Simulation summary

| compound | symmetry | case | functional | remark | result |
|---|---|---|---|---|---|
| monoclinic ZrO₂ | - | palladium at the zirconium position, net magnetization 1 μB (q = -1), 0 μB (q = -2), metastable geometry for q = -2 | HISS | a lower electronic state was found; this method missed its lab check | transition level above valence band (-1/-2) 3.63 eV; transition level below conduction band (-1/-2) 2.51 eV |
| orthorhombic Ta₃N₅ | - | iridium at the tantalum position, 8f position, CN = 6 (N), average neighbour distance 2.09 Å | r2SCAN with HSE06 band edges | spin-orbit coupling matters here, and is left out; less sure for a partly filled d or f shell; a charge may not be stable; an unsure finite-size correction | transition level above valence band (+6/+5) 0.23 eV; transition level below conduction band (+6/+5) 2.04 eV |
| ZnO (zinc oxide) | - | ruthenium at the zinc position, net magnetization 4 μB (q = +2), 5 μB (q = +1), metastable geometry for q = +2 | DD-r2SCAN | - | transition level above valence band (+2/+1) 1.32 eV; transition level below conduction band (+2/+1) 2.03 eV |
| rhombohedral TiBaO₃ | R3m, no. 160 | palladium interstitial | HSE | a lower state may be missing; less sure for a partly filled d or f shell; the host's gap is unsure; this method missed its lab check | transition level above valence band (+2/0) 3.09 eV; transition level below conduction band (+2/0) 1.07 eV |
| GaN (gallium nitride) | - | nitrogen vacancy adjacent to manganese at the gallium position, total spin moment of 4 μB in the +3 charge state and 3 μB in the +2 charge state | HISS | this method missed its lab check | transition level above valence band (+3/+2) 0.85 eV; transition level below conduction band (+3/+2) 3.20 eV |
| 4H-SiC | - | oxygen interstitial adjacent to a carbon self-interstitial, total spin moment of 1 μB in the -1 charge state and 0 μB in the -2 charge state | r²SCAN | this method missed its lab check | transition level above valence band (-1/-2) 2.57 eV; transition level below conduction band (-1/-2) 0.04 eV |
| zinc-blende InP | F-43m | C on P's site next to P on In's site, in its lowest form at each charge | r²SCAN | one charge would lose its carrier to a band | transition level above valence band (0/-1) 1.05 eV; pressure coefficient of the transition level's height above the valence band (0/-1) 52 meV/GPa; pressure coefficient of the transition level's depth below the conduction band (0/-1) 33 meV/GPa |
| cubic In₂O₃ | - | selenium at the oxygen position, total spin moment of 0 μB in the +4 charge state and 1 μB in the +3 charge state | r²SCAN | it has rearranged away from the named sites; one charge is never the lowest (negative U); this method missed its lab check | transition level above valence band (+4/+3) 1.09 eV; transition level below conduction band (+4/+3) 0.58 eV |
| Mg₃CdTe₄ (magnesium cadmium telluride) | P4̄3m, no. 215 | chlorine interstitial, chemically ordered alloy | G0W0 from r2SCAN + r2SCAN+rVV10 relaxation energies | a lower state may be missing; spin-orbit coupling matters here, and is left out; the host's gap may be too narrow; the guest may have taken a host atom's site; not converged with the cell's size; not checked against measurements | transition level above valence band (+1/-1) 1.07 eV |
| HfSiO4 | I41/amd | Ag on Hf's site | G0W0 from r2SCAN + r2SCAN relaxation energies | less sure for a partly filled d or f shell; the host's gap may be too narrow; not converged with the cell's size; not checked against measurements | transition level above valence band (-2/-3) 4.39 eV |
| Si | - | substitutional platinum adjacent to substitutional aluminum, total spin moment of 0 μB in the +1 charge state and 1 μB in the 0 charge state | r²SCAN | this method missed its lab check | transition level above valence band (+1/0) 0.20 eV; transition level below conduction band (+1/0) 0.57 eV |
| HfZrO₄ (hafnium zirconium oxide) | P2₁, no. 4 | barium at the zirconium position, chemically ordered alloy | DD-RSH-CAM | - | transition level above valence band (0/-2) 2.28 eV; transition level below conduction band (0/-2) 4.44 eV |
| MgO (magnesium oxide) | - | carbon at the oxygen position, total spin moment of 0 μB in the +4 charge state and 1 μB in the +3 charge state | HSE | it has rearranged away from the named sites; one charge is never the lowest (negative U); an unsure charge correction | transition level above valence band (+4/+3) 2.21 eV; transition level below conduction band (+4/+3) 4.33 eV |
| luzonite AlGa₃As₄ | - | cobalt interstitial, chemically ordered alloy | r2SCAN with HSE06 band edges | a lower state may be missing; less sure for a partly filled d or f shell; a charge may not be stable | transition level above valence band (+1/0) 1.57 eV; transition level below conduction band (+1/0) 0.10 eV; transition level above valence band (0/-1) 1.63 eV; transition level below conduction band (0/-1) 0.04 eV |
| BN | F4̄3m, no. 216 | silicon at the boron position adjacent to carbon at the nitrogen position, ground-state structure at each charge state q | HSE | one charge would lose its carrier to a band; not checked against measurements | transition level above valence band (+1/0) 0.00 eV; pressure coefficient of the transition level's height above the valence band (+1/0) 1 meV/GPa; pressure coefficient of the transition level's depth below the conduction band (+1/0) 3 meV/GPa |
| zircon (ZrSiO₄) | - | gold at the zirconium position | HSE | spin-orbit coupling matters here, and is left out; less sure for a partly filled d or f shell; a charge may not be stable; the carriers may be the host's own; the host's gap may be too narrow | transition level above valence band (+3/+2) 0.23 eV; transition level below conduction band (+3/+2) 6.22 eV; transition level above valence band (+2/+1) 0.64 eV; transition level below conduction band (+2/+1) 5.82 eV |
| theta-Al₂O₃ | - | aluminum vacancy, at the Al site with 4 O neighbors (average distance 1.77 Å), spin moment 2 μB in the -1 charge state and 1 μB in the -2 charge state, with the -1 charge state in a metastable structure | r²SCAN | this method missed its lab check | transition level above valence band (-1/-2) 0.86 eV; transition level below conduction band (-1/-2) 4.70 eV |
| InAl₃P₄ (indium aluminum phosphide) | P4̄3m, no. 215 | niobium at the aluminum position, chemically ordered alloy | r2SCAN with HSE06 band edges | less sure for a partly filled d or f shell; the host's gap may be too narrow | transition level above valence band (+2/+1) 0.41 eV; transition level below conduction band (+2/+1) 1.99 eV; transition level above valence band (+1/0) 1.11 eV; transition level below conduction band (+1/0) 1.29 eV |
| orthorhombic YF₃ | - | phosphorus interstitial | G0W0 from r2SCAN + r2SCAN relaxation energies | a lower state may be missing; a charge may not be stable; an unsure finite-size correction; the carriers may be the host's own; the host's gap may be too narrow; not converged with the cell's size; not checked against measurements | transition level above valence band (-4/-5) 11.39 eV |
| Mg_Mo in free-standing monolayer 2H-MoSe₂ | - | - | dielectric-dependent range-separated hybrid r2SCAN | such values missed their lab check | transition level above valence band (-1/-2) 2.23 eV; transition level below conduction band (-1/-2) 0.20 eV; transition level relative to the vacuum level (-1/-2) -3.75 eV |
| rutile SnO2 | P42/mnm | Pd on Sn's site, in its lowest form at each charge | HSE | not checked against measurements | transition level above valence band (0/-1) 2.85 eV; pressure coefficient of the transition level's height above the valence band (0/-1) 30 meV/GPa; pressure coefficient of the transition level's depth below the conduction band (0/-1) 25 meV/GPa |
| wurtzite BeO | - | beryllium vacancy, total spin moment of 2 μB in the 0 charge state and 1 μB in the -1 charge state | r²SCAN | this method missed its lab check | transition level above valence band (0/-1) 1.12 eV; transition level below conduction band (0/-1) 7.44 eV |
| InAl₇N₈ (indium aluminum nitride) | Cm, no. 8 | vanadium at the aluminum position, ordered alloy, Wyckoff position 4b, coordinated by 4 N at an average distance of 1.90 Å | G0W0 from r2SCAN + r2SCAN relaxation energies | less sure for a partly filled d or f shell; the host's gap may be too narrow; not converged with the cell's size; not checked against measurements | transition level above valence band (+2/+1) 1.71 eV |
| amorphous SiBCN with 8% H and one added Ir atom | - | cell average, taking the minimum-energy configuration from each cell | PBEsol on r2SCAN geometries | not checked against measurements; the glass is a bond-switching model; the guest binds to a flaw of the glass in some cells; an electronic state is unsure; a charge between them is left out, as it didn't stay on the guest | transition level above valence band (+1/-1) 0.89 eV |
| Ge₄Se₃S | P1̄, no. 2 | gadolinium at the germanium position, ordered alloy, Wyckoff position 2i with 1 S and 2 Se neighbors at an average distance of 2.53 Å | HSE06 + a hydrogenic model with r2SCAN's band mass | this method missed its lab check; 4f levels left out | transition level above valence band (+1/0) 1.45 eV; transition level below conduction band (+1/0) 0.01 eV |
| cubic Y₂O₃ | - | oxygen vacancy adjacent to hafnium at the yttrium position, ground-state structure at each charge state q | HSE | not checked against measurements | transition level above valence band (0/-1) 5.36 eV; pressure coefficient of the transition level's height above the valence band (0/-1) 29 meV/GPa; pressure coefficient of the transition level's depth below the conduction band (0/-1) 0 meV/GPa |
| Si₂CN₄ | Aea2, no. 41 | niobium at the silicon position | G0W0 from r2SCAN + r2SCAN relaxation energies | less sure for a partly filled d or f shell; the host's gap may be too narrow; not converged with the cell's size; not checked against measurements | transition level above valence band (+1/0) 3.23 eV |
| silicon ad-atom on a free-standing MoSi₂N₄ sheet one layer thick | - | - | r2SCAN+rVV10 | such values missed their lab check | transition level above valence band (+1/0) 0.37 eV; transition level below conduction band (+1/0) 1.53 eV; transition level relative to the vacuum level (+1/0) -5.10 eV; transition level above valence band (0/-1) 2.03 eV; transition level below conduction band (0/-1) -0.13 eV; transition level relative to the vacuum level (0/-1) -3.44 eV |
| m-HfO₂ | - | hydrogen interstitial adjacent to niobium at the hafnium position, ground-state structure at each charge state q | DD-r2SCAN | not checked against measurements | transition level above valence band (+1/0) 4.05 eV; pressure coefficient of the transition level's height above the valence band (+1/0) 0 meV/GPa; pressure coefficient of the transition level's depth below the conduction band (+1/0) 8 meV/GPa |
| GaP (gallium phosphide) | - | calcium at the gallium position | r2SCAN with HSE06 band edges | this method missed its lab check | transition level above valence band (0/-1) 0.48 eV; transition level below conduction band (0/-1) 1.78 eV |
| AlN (aluminum nitride) | - | nitrogen vacancy adjacent to boron at the aluminum position, total spin moment of 1 μB in the 0 charge state and 0 μB in the -1 charge state | DD-r2SCAN | - | transition level above valence band (0/-1) 5.28 eV; transition level below conduction band (0/-1) 1.37 eV |
| N_O defect in a-Ga-Zn-O (Ga/Zn = 5/1) | - | O site originally coordinated by three Ga atoms at 1.84, 1.86 and 2.01 Å | r²SCAN | a learned potential made the glass; not checked against measurements, and a related check on crystals missed; one site in one model; may include the glass's own relaxation; includes a lasting rearrangement of the glass | transition level above valence band (+1/-1) 1.07 eV |